Task: estimate the AM05 result for C16H2Br2F10N4 (P-1) (at 2 GPa) (remark: doubtful).
Answer: electron effective mass 8.75 m_e

Q: What does rVV10 give for C<sub>20</sub>H<sub>14</sub>MnO<sub>10</sub> (P-1, triclinic) (remark: doubtful)?
A: The electron effective mass is 3.66 m_e.

Q: What does r²SCAN give for Co2Pt2Ni (Imm2)?
A: The density of states within about 0.2 eV of the Fermi level is 0.927 states/eV per atom, the spin polarisation near the Fermi level is -68.65 % and the largest spin moment on one atom is 2.029 μB.

Task: estimate the HSE06+D3(BJ) result for Ga2SSeTe (Pm) (remark: doubtful).
Answer: electron effective mass 0.35 m_e

Task: estimate the PBEsol result for Mg<sub>3</sub>Rh<sub>4</sub>Ga (P4/mmm, tetragonal).
Answer: shear modulus (Hill average) 75.34 GPa, Young's modulus (Hill average) 192.4 GPa, elastic constant C11 232.4 GPa, elastic constant C12 106.7 GPa, elastic constant C13 102.5 GPa and elastic constant C33 208.2 GPa

Task: estimate the EAM (force field) result for TaMo<sub>7</sub> (P4/mmm, tetragonal).
Answer: volume 15.8 Å³/atom

Task: estimate the HSE06+D3 result for Ga<sub>3</sub>Se<sub>2</sub>S (P3m1, trigonal) (under 4 GPa).
Answer: calculated smallest direct gap 1.987 eV

Q: What does PET-MAD-S 1.6 (machine-learned potential) give for delafossite CuGaO2 (R-3m) (+2.25% shear strain between [1-100] and [0001])?
A: The energy relative to the unstrained cell is 0.591 meV/atom and the shear stress is 0.783 GPa.